Relaxed structures from a DFT study of N on P's site at the In core of the 30° Shockley partial in InP (F-43m)

They can include metastable forms and reference structures, such as a clean host or a free molecule. Learned potentials proposed many of the starting structures, and made any amorphous part.

The defect in the perfect supercell (In288NP287, charge -2), relaxed in r2SCAN:
576
Lattice="21.7031 -20.4618 0 21.7031 20.4618 0 0 0 16.707" pbc="T T T"
P 21.697 -17.911 0
In 24.108 -17.055 0
P 16.88 -14.5 0.001
P 24.114 -14.496 0
In 19.29 -13.645 0
In 26.526 -13.64 0.001
P 12.058 -11.086 0.001
P 19.292 -11.086 0.002
P 26.531 -11.083 0
In 14.47 -10.233 0.001
In 21.704 -10.232 0
P 14.47 -7.673 0.001
P 21.706 -7.673 0.001
P 28.945 -7.671 -0.001
In 9.645 -6.822 0.001
In 16.882 -6.82 0.003
In 24.119 -6.821 0.001
P 9.645 -4.263 0.002
P 16.882 -4.261 0.003
P 24.122 -4.263 0.001
In 4.814 -3.412 0.002
In 12.056 -3.409 0.001
In 19.296 -3.409 0.002
In 26.539 -3.414 0.002
P 4.819 -0.854 0.001
P 12.057 -0.851 0.001
P 19.294 -0.85 0.002
P 26.533 -0.855 0
In 7.23 0.002 0.002
In 14.469 0.005 0.002
In 21.707 0 0.002
P 36.171 2.55 -0.001
P 7.234 2.56 0.002
P 14.468 2.563 0.001
P 21.705 2.558 0.001
P 28.942 2.551 -0.001
In 9.645 3.418 0
In 16.879 3.42 0.001
In 24.118 3.408 0.002
In 31.357 3.399 0.003
P 9.648 5.976 0
P 16.877 5.978 -0.001
P 24.116 5.966 0.001
P 31.352 5.96 0.002
In 12.058 6.839 -0.002
In 19.291 6.825 0
In 26.529 6.817 0.002
In 33.762 6.816 0.001
P 19.289 9.382 -0.001
P 26.527 9.376 0.001
In 21.701 10.232 0.001
In 28.939 10.227 0.002
P 21.698 12.789 -0.001
P 28.937 12.786 0.002
In 24.109 13.64 0
In 16.861 13.654 0.001
P 24.105 16.198 -0.001
P 34.956 -4.257 2.006
In 30.202 -3.421 2.05
In 20.493 -17.056 2.088
P 20.497 -14.496 2.089
P 27.732 -14.494 2.09
In 15.674 -13.646 2.089
In 22.908 -13.642 2.088
P 15.675 -11.086 2.09
P 22.911 -11.084 2.089
P 30.146 -11.081 2.089
In 10.852 -10.234 2.09
In 18.087 -10.232 2.091
In 25.324 -10.229 2.088
In 32.556 -10.219 2.088
P 10.852 -7.675 2.09
P 18.088 -7.673 2.091
P 25.327 -7.672 2.089
P 32.56 -7.666 2.082
In 13.263 -6.821 2.089
In 20.5 -6.82 2.09
In 27.741 -6.817 2.086
In 34.977 -6.806 2.078
P 6.024 -4.264 2.09
P 13.263 -4.262 2.09
P 20.502 -4.261 2.091
P 27.77 -4.261 2.076
In 8.436 -3.411 2.09
In 15.676 -3.408 2.091
In 22.917 -3.412 2.09
In 37.367 -3.426 2.075
P 1.197 -0.856 2.086
P 8.438 -0.852 2.09
P 22.914 -0.853 2.09
P 30.158 -0.863 2.078
P 37.371 -0.861 2.081
P 15.675 -0.85 2.09
In 32.584 -0.053 2.051
In 3.609 -0.003 2.089
In 10.85 0.004 2.089
In 18.088 0.004 2.091
In 25.329 -0.004 2.089
In 39.777 -0.007 2.087
P 32.566 2.52 2.077
P 3.615 2.555 2.088
P 10.851 2.562 2.088
P 18.085 2.562 2.09
P 25.324 2.555 2.09
P 39.787 2.553 2.089
In 6.026 3.411 2.09
In 13.262 3.42 2.088
In 20.499 3.412 2.09
In 27.738 3.403 2.088
In 34.966 3.4 2.086
P 13.262 5.978 2.086
P 20.497 5.97 2.089
P 27.735 5.963 2.09
P 34.967 5.961 2.089
In 8.441 6.825 2.089
In 15.669 6.847 2.082
In 22.909 6.82 2.09
In 30.148 6.813 2.091
P 15.661 9.408 2.068
P 22.908 9.378 2.089
P 30.145 9.373 2.091
In 18.079 10.238 2.085
In 25.32 10.229 2.09
P 18.079 12.793 2.082
P 25.318 12.787 2.088
In 20.488 13.645 2.086
In 27.729 13.639 2.09
P 20.467 16.201 2.069
In 22.884 17.047 2.082
In 33.778 -3.423 4.135
P 21.701 -17.906 4.177
In 24.112 -17.053 4.177
P 16.881 -14.496 4.178
P 24.114 -14.495 4.177
In 19.292 -13.643 4.178
In 26.526 -13.641 4.178
P 12.058 -11.088 4.178
P 19.294 -11.084 4.179
P 26.528 -11.083 4.178
In 14.469 -10.233 4.178
In 21.706 -10.231 4.177
In 28.94 -10.229 4.177
P 14.47 -7.674 4.178
P 21.708 -7.672 4.178
P 28.942 -7.673 4.176
In 9.644 -6.822 4.178
In 16.882 -6.82 4.18
In 24.122 -6.82 4.177
In 31.358 -6.822 4.172
P 9.643 -4.263 4.179
P 16.883 -4.261 4.18
P 24.133 -4.262 4.175
P 31.362 -4.266 4.168
P 38.575 -4.262 4.171
In 4.813 -3.413 4.177
In 12.055 -3.409 4.178
In 19.297 -3.408 4.18
In 26.553 -3.416 4.166
P 4.818 -0.854 4.177
P 12.056 -0.851 4.177
P 26.538 -0.857 4.175
P 33.767 -0.864 4.17
P 40.99 -0.854 4.176
P 19.294 -0.849 4.18
In 7.23 -0.001 4.179
In 14.468 0.005 4.178
In 21.708 0 4.179
In 28.955 -0.012 4.169
In 36.176 -0.008 4.171
P 28.946 2.548 4.174
P 7.233 2.557 4.179
P 14.468 2.563 4.177
P 21.705 2.558 4.178
P 36.173 2.552 4.176
In 9.644 3.412 4.178
In 16.879 3.421 4.177
In 24.119 3.408 4.179
In 31.364 3.386 4.167
In 38.583 3.406 4.177
P 9.646 5.97 4.178
P 16.875 5.98 4.171
P 24.116 5.966 4.178
P 31.354 5.95 4.175
In 12.057 6.827 4.177
In 19.289 6.825 4.177
In 26.529 6.816 4.178
In 33.762 6.814 4.177
P 12.057 9.383 4.176
P 19.288 9.382 4.174
P 26.526 9.375 4.178
In 14.468 10.24 4.173
In 21.7 10.233 4.177
In 28.939 10.226 4.18
P 14.465 12.796 4.174
P 21.698 12.79 4.174
P 28.936 12.785 4.179
In 16.877 13.643 4.174
In 24.109 13.641 4.176
P 24.102 16.199 4.172
In 19.283 17.048 4.173
In 21.697 20.459 4.176
In 20.496 -17.054 6.266
P 20.498 -14.495 6.267
P 27.731 -14.494 6.267
In 15.675 -13.645 6.267
In 22.909 -13.642 6.266
P 15.675 -11.085 6.267
P 22.911 -11.083 6.266
P 30.144 -11.083 6.266
In 10.852 -10.235 6.266
In 18.087 -10.231 6.268
In 25.323 -10.23 6.266
P 10.851 -7.676 6.266
P 18.089 -7.672 6.268
P 25.326 -7.672 6.266
P 32.556 -7.672 6.266
In 13.263 -6.821 6.266
In 20.501 -6.819 6.266
In 27.741 -6.821 6.266
In 34.967 -6.813 6.265
P 6.021 -4.264 6.268
P 13.263 -4.262 6.266
P 20.508 -4.261 6.266
P 27.746 -4.264 6.265
P 34.959 -4.258 6.265
In 8.433 -3.411 6.267
In 15.675 -3.408 6.268
In 22.925 -3.412 6.266
In 30.163 -3.418 6.263
In 37.37 -3.415 6.263
P 1.201 -0.854 6.266
P 8.437 -0.853 6.268
P 22.917 -0.854 6.266
P 30.153 -0.86 6.264
P 37.376 -0.855 6.266
P 15.675 -0.849 6.267
In 3.612 -0.002 6.267
In 10.849 0.001 6.266
In 18.087 0.007 6.268
In 25.333 -0.006 6.266
In 32.568 -0.017 6.265
In 39.786 -0.004 6.266
P 32.561 2.544 6.266
P 3.615 2.556 6.266
P 10.85 2.559 6.266
P 18.084 2.566 6.267
P 25.326 2.553 6.266
P 39.788 2.556 6.267
In 6.027 3.41 6.268
In 13.262 3.415 6.266
In 20.498 3.413 6.266
In 27.742 3.4 6.264
In 34.969 3.402 6.266
P 13.262 5.972 6.266
P 20.496 5.97 6.266
P 27.736 5.96 6.266
P 34.968 5.962 6.266
In 8.44 6.823 6.267
In 15.674 6.828 6.266
In 22.909 6.821 6.266
In 30.151 6.805 6.266
P 15.671 9.384 6.265
P 22.907 9.379 6.266
P 30.146 9.367 6.266
In 10.854 10.235 6.266
In 18.083 10.233 6.264
In 25.319 10.229 6.266
P 18.083 12.79 6.263
P 25.317 12.788 6.266
In 20.493 13.642 6.265
In 27.729 13.639 6.267
P 20.49 16.199 6.265
In 22.901 17.049 6.266
P 21.702 -17.906 8.355
In 24.113 -17.053 8.355
P 16.881 -14.496 8.355
P 24.115 -14.495 8.355
In 19.292 -13.643 8.356
In 26.526 -13.641 8.356
P 12.058 -11.088 8.354
P 19.293 -11.084 8.356
P 26.528 -11.083 8.355
In 14.469 -10.233 8.355
In 21.705 -10.231 8.355
In 28.941 -10.229 8.356
P 14.47 -7.674 8.354
P 21.707 -7.672 8.355
P 28.943 -7.673 8.355
In 9.644 -6.822 8.354
In 16.882 -6.82 8.356
In 24.121 -6.82 8.355
In 31.358 -6.822 8.361
P 9.643 -4.263 8.355
P 16.883 -4.261 8.355
P 24.131 -4.262 8.357
P 31.361 -4.266 8.36
P 38.577 -4.262 8.353
In 4.811 -3.413 8.358
In 12.055 -3.409 8.354
In 19.297 -3.408 8.354
In 26.552 -3.416 8.363
In 33.777 -3.422 8.394
P 4.818 -0.854 8.356
P 12.056 -0.851 8.355
P 26.537 -0.857 8.356
P 33.767 -0.864 8.361
P 40.99 -0.854 8.356
P 19.294 -0.85 8.355
In 7.229 -0.001 8.357
In 14.468 0.005 8.355
In 21.709 0 8.354
In 28.953 -0.012 8.358
In 36.176 -0.009 8.361
P 28.945 2.548 8.355
P 7.232 2.557 8.357
P 14.468 2.563 8.356
P 21.705 2.558 8.354
P 36.173 2.552 8.356
In 9.644 3.412 8.355
In 16.878 3.421 8.357
In 24.119 3.407 8.354
In 31.363 3.387 8.364
In 38.582 3.406 8.356
P 9.645 5.969 8.355
P 16.874 5.98 8.361
P 24.116 5.966 8.354
P 31.354 5.951 8.357
In 12.057 6.827 8.356
In 19.289 6.825 8.355
In 26.529 6.816 8.353
In 33.762 6.814 8.355
P 12.057 9.383 8.356
P 19.287 9.381 8.356
P 26.527 9.375 8.354
In 14.469 10.239 8.358
In 21.699 10.233 8.355
In 28.939 10.225 8.354
P 14.466 12.794 8.355
P 21.698 12.791 8.356
P 28.937 12.785 8.355
In 16.877 13.643 8.352
In 24.109 13.641 8.355
P 24.101 16.199 8.361
In 19.284 17.048 8.358
In 21.697 20.459 8.355
In 20.493 -17.056 10.444
P 20.497 -14.496 10.444
P 27.732 -14.493 10.445
In 15.674 -13.646 10.445
In 22.908 -13.642 10.443
P 15.675 -11.086 10.444
P 22.911 -11.084 10.443
P 30.146 -11.081 10.444
In 10.852 -10.234 10.442
In 18.087 -10.232 10.445
In 25.324 -10.23 10.444
In 32.557 -10.218 10.445
P 10.852 -7.675 10.442
P 18.088 -7.673 10.444
P 25.326 -7.672 10.444
In 13.263 -6.821 10.442
In 20.5 -6.82 10.443
In 27.741 -6.818 10.445
P 6.024 -4.264 10.444
P 13.263 -4.262 10.442
P 20.502 -4.261 10.443
In 8.436 -3.411 10.444
In 15.676 -3.408 10.444
In 22.917 -3.412 10.442
In 37.368 -3.427 10.448
P 1.197 -0.856 10.446
P 8.438 -0.852 10.445
P 22.914 -0.853 10.443
P 30.156 -0.863 10.45
P 37.372 -0.862 10.45
P 15.675 -0.85 10.444
In 3.609 -0.003 10.445
In 10.85 0.003 10.443
In 18.087 0.004 10.444
In 25.329 -0.004 10.443
In 39.777 -0.007 10.444
P 3.614 2.556 10.444
P 10.851 2.561 10.444
P 18.085 2.562 10.444
P 25.324 2.555 10.443
P 39.787 2.553 10.444
In 6.026 3.411 10.446
In 13.262 3.419 10.444
In 20.499 3.412 10.443
In 27.738 3.403 10.442
In 34.966 3.4 10.446
P 13.262 5.977 10.446
P 20.497 5.97 10.443
P 27.735 5.963 10.442
P 34.967 5.961 10.443
In 8.441 6.825 10.444
In 22.909 6.82 10.442
In 30.148 6.813 10.442
P 22.908 9.378 10.442
P 30.145 9.373 10.443
In 18.079 10.237 10.444
In 25.32 10.229 10.442
P 18.08 12.793 10.443
P 25.318 12.787 10.443
In 20.489 13.645 10.444
In 27.729 13.639 10.443
P 32.561 -7.665 10.451
In 34.978 -6.807 10.451
P 27.768 -4.261 10.454
P 34.958 -4.257 10.521
In 30.199 -3.421 10.476
In 32.582 -0.051 10.478
P 32.565 2.522 10.455
In 15.669 6.846 10.45
P 15.661 9.407 10.462
P 20.465 16.201 10.463
In 22.883 17.047 10.451
P 21.696 -17.911 12.532
In 24.108 -17.055 12.532
P 16.88 -14.5 12.533
P 24.114 -14.496 12.532
In 19.29 -13.645 12.533
In 26.526 -13.64 12.534
P 12.058 -11.086 12.531
P 19.293 -11.086 12.533
P 26.53 -11.083 12.532
In 14.47 -10.233 12.531
In 21.705 -10.232 12.532
In 28.943 -10.227 12.535
P 14.47 -7.673 12.531
P 21.706 -7.673 12.532
P 28.944 -7.671 12.532
In 9.645 -6.822 12.531
In 16.882 -6.82 12.533
In 24.119 -6.821 12.531
In 31.354 -6.809 12.545
P 9.644 -4.263 12.532
P 16.882 -4.261 12.532
P 24.123 -4.263 12.531
In 4.814 -3.412 12.533
In 12.056 -3.409 12.531
In 19.295 -3.409 12.531
In 26.539 -3.414 12.53
P 4.819 -0.854 12.532
P 12.057 -0.851 12.531
P 19.293 -0.85 12.532
P 26.533 -0.855 12.532
P 40.978 -0.861 12.534
In 7.231 0.001 12.533
In 14.469 0.004 12.532
In 21.707 0 12.531
In 28.95 -0.009 12.535
In 36.163 -0.01 12.545
In 43.389 -0.008 12.533
P 36.172 2.55 12.533
P 7.234 2.56 12.534
P 14.468 2.562 12.532
P 21.705 2.558 12.531
P 28.942 2.551 12.531
In 9.645 3.418 12.532
In 16.88 3.419 12.532
In 24.118 3.408 12.531
In 31.357 3.399 12.53
In 38.581 3.401 12.535
P 9.649 5.976 12.533
P 16.877 5.977 12.533
P 24.116 5.967 12.531
P 31.352 5.96 12.531
In 12.058 6.839 12.534
In 19.291 6.825 12.532
In 26.529 6.817 12.53
In 33.762 6.816 12.531
P 12.059 9.396 12.534
P 19.289 9.382 12.531
P 26.527 9.376 12.531
In 21.701 10.232 12.531
In 28.939 10.227 12.531
P 21.699 12.789 12.531
P 28.937 12.786 12.532
In 24.109 13.64 12.532
In 16.863 13.653 12.524
P 24.105 16.198 12.533
P 31.432 -4.259 12.566
P 38.504 -4.259 12.577
P 33.784 -0.932 12.568
In 14.454 10.295 12.553
P 14.439 12.86 12.579
In 19.226 17.043 12.554
In 33.916 -3.521 12.789
In 20.478 -17.07 14.62
P 20.492 -14.507 14.62
P 27.74 -14.486 14.621
In 15.675 -13.645 14.62
In 22.903 -13.648 14.62
P 15.675 -11.085 14.62
P 22.909 -11.088 14.62
P 30.168 -11.057 14.62
In 10.852 -10.234 14.62
In 18.087 -10.232 14.621
In 25.321 -10.233 14.62
In 32.582 -10.168 14.619
P 10.852 -7.674 14.62
P 18.087 -7.673 14.621
P 25.323 -7.675 14.62
P 32.613 -7.603 14.619
In 13.263 -6.821 14.62
In 20.5 -6.82 14.62
In 27.736 -6.821 14.619
In 34.965 -6.496 14.616
P 6.025 -4.264 14.621
P 13.263 -4.262 14.619
P 20.501 -4.262 14.62
P 27.741 -4.264 14.619
N 34.967 -4.264 14.616
In 37.07 -3.518 14.616
In 8.436 -3.41 14.621
In 15.676 -3.408 14.621
In 22.916 -3.411 14.62
In 30.161 -3.428 14.617
P 1.199 -0.856 14.619
P 8.439 -0.852 14.621
P 22.913 -0.853 14.62
P 30.157 -0.863 14.618
P 37.33 -0.931 14.618
P 15.675 -0.85 14.62
In 3.61 -0.001 14.62
In 10.85 0.003 14.62
In 18.088 0.004 14.621
In 25.327 -0.004 14.62
In 32.576 -0.011 14.619
In 39.739 -0.048 14.619
P 32.558 2.549 14.62
P 39.772 2.524 14.62
P 3.617 2.558 14.62
P 10.851 2.562 14.62
P 18.085 2.562 14.62
P 25.323 2.555 14.62
In 6.028 3.417 14.621
In 13.262 3.419 14.62
In 20.499 3.412 14.62
In 27.737 3.405 14.618
In 34.967 3.405 14.619
P 13.263 5.976 14.62
P 20.498 5.969 14.62
P 27.734 5.964 14.619
P 34.967 5.965 14.62
In 8.448 6.844 14.62
In 15.671 6.839 14.62
In 22.91 6.82 14.62
In 30.147 6.813 14.62
P 15.669 9.397 14.618
P 22.909 9.378 14.62
P 30.145 9.374 14.62
In 18.082 10.243 14.618
In 25.32 10.229 14.62
P 18.074 12.796 14.617
P 25.319 12.787 14.619
In 20.484 13.64 14.619
In 27.73 13.639 14.621
P 20.478 16.197 14.619
In 22.89 17.048 14.619
In 33.917 -3.521 16.442
In 28.944 -10.226 16.705
In 31.356 -6.81 16.693
P 31.433 -4.26 16.666
P 38.506 -4.258 16.655
P 33.785 -0.933 16.667
P 40.978 -0.861 16.704
In 28.95 -0.009 16.7
In 36.163 -0.01 16.693
In 43.39 -0.009 16.705
In 38.58 3.401 16.705
P 12.059 9.397 16.704
In 14.454 10.294 16.684
P 14.437 12.861 16.656
In 19.228 17.043 16.685
